Calculated properties

crystal, symmetry, system, method, remark, result
WSeTe, -, "sheet, two layers, turned 180°, Te over W", r2SCAN meta-GGA, doubtful, CBM depth below vacuum 4.6 eV
NbS2, -, "sheet, two layers, turned 180°, S over Nb", PBE+D3(BJ), -, cell length a 3.306 Å; avg. NN distance r_NN 2.468 Å; z_max − z_min of the atomic positions 9.127 Å; distance between the centres of the two layers 5.990 Å
Sn2Ge2SSeTe2, Pm, 2 + 2 superlattice, GLLB-SC, -, hole conductivity effective mass (directional harmonic mean) 0.236 m0
WVSe2Te2, P3m1, -, vdW-DF-C09, -, E_form -0.4 eV atom⁻¹
WTe2, -, "sheet, two layers, turned 180°, Te over a hollow", WC, -, calculated minimum direct energy gap 1.099 eV
Ti2NbVSi3Pd, Pmm2, 1 + 1 superlattice, PET-OMAD-S (machine-learned potential), doubtful: it relaxed to a cell whose proportions differ from the given one's by over 8%, mean atomic volume 14 Å³/atom
HfZrCN, P3m1, 1 + 1 superlattice, DFT (PBE), -, N(E) within ~0.4 eV of E_F 0.320 states/eV per atom
In2GaP2As, Imm2, -, GW (G0W0 from PBEsol), -, calculated energy band gap 0.9 eV